First-principles data

[HSE06+D3(BJ)] tetragonal VCu2S4 (P-42m), 2D slab, 2-layer slab: calculated Eg = 0.00 eV
[r2SCAN meta-GGA] Rb2AuCl (R-3m), (10-10) surface, 5.4 Å film: E_surf = 0.21 J m⁻²
[r2SCAN meta-GGA] tetragonal ScGeO (100) (P4/nmm), 9.2 Å thick layer: average DOS within approximately ±0.2 eV of the Fermi level = 0.145 states/eV per atom
[DFT-LDA] MnCaCl4, 2D slab: E_vac − E_VBM = 6.86 eV
[DFT (PBEsol)] monoclinic Pb7Se6Te (100) (C2/m), 13.6 Å thick layer: calculated smallest direct gap = 0.822 eV
[rVV10] 1T-TiS2 (P-3m1), Sb substituting for S, 1 in 18: energy of substitution = 2.24 eV
[r2SCAN+D3(BJ)-ATM] Hf3ZrO2 (Imma): V/N = 15.5 A^3/atom
[HSE06 hybrid DFT] Sc2GaAl2N5 (Imm2), neutral Ga interstitial, 50-atom cell, from the pure elements (remark: doubtful: it includes the strain energy of another functional's geometry): defect formation enthalpy ΔHf = 6.77 eV
[r2SCAN meta-GGA] PtRh, slab model of the (10-11) surface, slab thickness ca. 9 Å, Miller indices {533} in the underlying cubic lattice, Co substitution at the outermost Pt positions: net magnetic moment μ = 0.69 Bohr magnetons per atom
[DFT (PBEsol)] orthorhombic Nb2SrKO6 (Cmmm), Se at the O position (site 2 of 2), substituted fraction x = 1/18: energy of substitution = 5.61 eV
[HISS+SOC] orthorhombic Bi2OSF2 (Pmc2_1): calculated smallest direct gap = 3.132 eV, hole conductivity effective mass (directional harmonic mean) = 1.019 mₑ
[DFT (PBEsol)] tetragonal Sr5Si2As (I4/mcm), neutral vacancy on the Si sublattice, 32-atom supercell, elemental reference states (remark: doubtful: it relaxed to a cell whose proportions differ from the given one's by over 8%): defect formation enthalpy ΔHf = 2.07 eV
[r2SCAN meta-GGA] monoclinic Ba4SiCl4 (110) (C2/m), 13.2 Å thick layer: E_surf = 0.48 J m⁻²
[r2SCAN meta-GGA] monoclinic CuNiZr2 (010) (P2_1/m), 6.2 Å thick layer: WF = 3.78 eV
[r2SCAN meta-GGA] triclinic Mo4WTaP6 (P1), neutral vacancy on the Mo sublattice (site 4 of 4), 36-atom supercell, elemental reference states: defect formation enthalpy ΔHf = 2.08 eV
[vdW-DF2] tetragonal Al3Ru2 (I4/mmm), As at the Ru position, 5.56% As-doped: average DOS within approximately ±0.4 eV of the Fermi level = 0.267 states/eV per atom